Calculated properties

Calculations on MoO2Br2* → MoOBr2* + O* on Mo(110) precovered with 3.6 Br/nm² (1.12 nm² of surface per periodic cell) with harmonic transition-state theory on RPBE//rev-vdW-DF2 (remark: the layer rearranges into a higher form than its reference, and a lower one may exist; may be too fast, as any rise to the separated fragments isn't counted) yield a common logarithm of the reaction probability per surface collision from the gas phase at 300 °C, layer blocking not included of 0.0.
Calculations on Au on a lattice site in c-Si (charge 0, spin 1/2, about C1 symmetry, nucleus: Si with 3 Si at 2.30 to 2.39 Å and 1 Au at 2.41 Å, 3.82 Å from the atom with the most spin) with r2SCAN on HSE06 geometries (remark: not the lowest state that a search found; the ground state is unsure) yield a Voronoi spin population of the atom of -0.056 electrons.
Calculations on an unsupported 3-cation-layer (111) slab cleaved from ferroelectric o-HfO2 (Pca21) (polar direction c, O → 2 F exchanges at a density of 4 per 45 Å² per surface, face signs follow the as-cut polarization) with one-shot HSE06 on r2SCAN+rVV10 orbitals and geometries (remark: not checked against measurements; the film left that phase as it relaxed, and what it became depends on the search) yield a surface excess energy per unit area, averaged over the top and bottom surfaces and referenced to the crystal and free HF and H2O at 0 K of -0.929 J m⁻², an energy with respect to the bulk monoclinic (P21/c) phase and isolated HF and H2O molecules at 0 K of -362.3 meV per cation and a ΔE_rxn per O exchanged for 2 F (clean-slab reference, HF consumed, H2O formed, negative if favored) of -1.555 eV.
With r2SCAN, we obtain for N on O's site in amorphous InGaZnO4 (cooled at 270 K/ps) (charge 0, with N bonded to Ga at 1.89 Å, Zn at 1.96 Å, Zn at 2.18 Å, In at 2.18 Å) (remark: a learned potential made the glass) a QTAIM charge of that N atom of -1.23 e.